Calculated properties

Hg4Si3GeTe4 in P3m1
functional: rVV10
single-crystal elastic constant C33: 25.16 GPa
single-crystal elastic constant C44: 12.24 GPa
Γ-point frequency of the computational cell's topmost phonon branch: 224.8 cm-1
enthalpy of mixing ΔH_mix from the P3m1 end members HgGeTe and HgSiTe: -0.576 meV/atom
Poisson's ratio νH in the Hill approximation: 0.246
longitudinal sound velocity vl (polycrystalline): 1.889 km/s

LaAu2Zn2 in I4/mmm
functional: vdW-DF-cx
single-crystal elastic constant C33: 142.7 GPa
single-crystal elastic constant C44: 33.17 GPa
Poisson's ratio νH in the Hill approximation: 0.381
longitudinal sound velocity vl (polycrystalline): 3.433 km/s
speed of sound (shear waves, polycrystal): 1.508 km/s
Debye temperature derived from elastic moduli: 185.2 K

t-ZrO2, under 20 GPa
functional: PBEsol
single-crystal elastic constant C33: 495.6 GPa
single-crystal elastic constant C44: 73.36 GPa
Poisson's ratio νH in the Hill approximation: 0.320
longitudinal sound velocity vl (polycrystalline): 8.162 km/s
speed of sound (shear waves, polycrystal): 4.197 km/s
Debye temperature derived from elastic moduli: 645.5 K
experimental value: ZrO2 (phase not stated) at ambient pressure: longitudinal speed of sound = 7020 m/s (ceramic, sample density 5.70 g/cm3), transverse speed of sound = 3.66 km/s (ceramic, sample density 5.70 g/cm3); ZrO2 (tetragonal, P42/nmc) at ambient pressure: Poisson's ratio = 0.31 (TZP ceramic)

K2La2SSe3 in P3m1
functional: PBEsol
single-crystal elastic constant C33: 53.55 GPa
single-crystal elastic constant C44: 17.78 GPa
Poisson's ratio νH in the Hill approximation: 0.260
longitudinal sound velocity vl (polycrystalline): 3.837 km/s
speed of sound (shear waves, polycrystal): 2.185 km/s
Debye temperature derived from elastic moduli: 231.3 K

TiPtS2Se2 in P-3m1
functional: HSE06+D3(BJ)
single-crystal elastic constant C33: 47.16 GPa
single-crystal elastic constant C44: 24.14 GPa
Poisson's ratio νH in the Hill approximation: 0.232

tetragonal LaPt3B in P4mm
functional: PBEsol
single-crystal elastic constant C33: 269.2 GPa
single-crystal elastic constant C44: 60.03 GPa
directionally averaged bare plasma frequency: 3.584 eV
ωp (basal plane): 3.570 eV
c-axis Drude plasma frequency: 3.611 eV
ρ0λ averaged over transport directions: 31.98 10⁻¹⁶ Ω m²

trigonal CsCdBiBr6 in P312
functional: SOGGA
single-crystal elastic constant C33: 11.97 GPa
single-crystal elastic constant C44: 4.83 GPa
Poisson's ratio νH in the Hill approximation: 0.350
longitudinal sound velocity vl (polycrystalline): 2.033 km/s
speed of sound (shear waves, polycrystal): 0.977 km/s
Debye temperature derived from elastic moduli: 95.34 K

delafossite ScCuO2 in R-3m
functional: r²SCAN
single-crystal elastic constant C33: 394.0 GPa
single-crystal elastic constant C44: 18.45 GPa
Poisson's ratio νH in the Hill approximation: 0.358

trigonal La2Cu in P-3m1
functional: HSE06
single-crystal elastic constant C33: 63.53 GPa
single-crystal elastic constant C44: 17.95 GPa
Poisson's ratio νH in the Hill approximation: 0.360
longitudinal sound velocity vl (polycrystalline): 2.697 km/s
speed of sound (shear waves, polycrystal): 1.260 km/s
Debye temperature derived from elastic moduli: 134.7 K

tetragonal Sc2NiPd in P4/mmm
functional: HSE06
single-crystal elastic constant C33: 184.8 GPa
single-crystal elastic constant C44: 43.32 GPa
Poisson's ratio νH in the Hill approximation: 0.336
longitudinal sound velocity vl (polycrystalline): 5.220 km/s
speed of sound (shear waves, polycrystal): 2.596 km/s
Debye temperature derived from elastic moduli: 338.3 K

rhombohedral RuIr3O8 in R-3
functional: PBEsol
single-crystal elastic constant C33: 559.3 GPa
single-crystal elastic constant C44: 147.4 GPa
Poisson's ratio νH in the Hill approximation: 0.292
longitudinal sound velocity vl (polycrystalline): 6.738 km/s
speed of sound (shear waves, polycrystal): 3.652 km/s
Debye temperature derived from elastic moduli: 572.6 K

tetragonal ordered Cs0.5Rb0.5F in P4/mmm
functional: PBEsol
single-crystal elastic constant C33: 83.73 GPa
single-crystal elastic constant C44: 3.36 GPa
Poisson's ratio νH in the Hill approximation: 0.339

La2CoNiS6 in R-3
functional: PBEsol
single-crystal elastic constant C33: 136.4 GPa
single-crystal elastic constant C44: 21.86 GPa
Poisson's ratio νH in the Hill approximation: 0.409
longitudinal sound velocity vl (polycrystalline): 4.960 km/s
speed of sound (shear waves, polycrystal): 1.949 km/s
Debye temperature derived from elastic moduli: 251.7 K

tetragonal TiNb2Ru3 in P4/mmm
functional: PBEsol
single-crystal elastic constant C33: 324.1 GPa
single-crystal elastic constant C44: 81.23 GPa
Poisson's ratio νH in the Hill approximation: 0.360
longitudinal sound velocity vl (polycrystalline): 5.948 km/s
speed of sound (shear waves, polycrystal): 2.782 km/s
Debye temperature derived from elastic moduli: 378.1 K

Ti2TaNbN4 in P3m1
functional: PBEsol
single-crystal elastic constant C33: 377.8 GPa
single-crystal elastic constant C44: 39.30 GPa
Poisson's ratio νH in the Hill approximation: 0.392
longitudinal sound velocity vl (polycrystalline): 6.471 km/s
speed of sound (shear waves, polycrystal): 2.727 km/s
Debye temperature derived from elastic moduli: 397.1 K

TiW3S5Te3 in P3m1
functional: rVV10
single-crystal elastic constant C33: 58.72 GPa
single-crystal elastic constant C44: 12.28 GPa
Poisson's ratio νH in the Hill approximation: 0.267